DFT results

formula & case & method & remark & Gibbs energy barrier at 80 °C (largest rise from the reactants or any minimum reached first) [kJ/mol] & log10 of the Eyring rate per bond in s⁻¹ (80 °C, in pure water) & Gibbs energy barrier at 160 °C (largest rise from the reactants or any minimum reached first) [kJ/mol] & log10 of the Eyring rate per bond in s⁻¹ (160 °C, in pure water) \\
\hline
the aqueous cleavage of the Si-O bond of Si(OSiH3)(OH)2-OH (a cluster model of SiO2) by water & 3 further explicit waters, in pure water, associative path & ωB97M-V/SMD//B3LYP-D4 & this method missed its lab check; the change with temperature is unreliable & 95.8 & -1.3 & 111.9 & -0.5 \\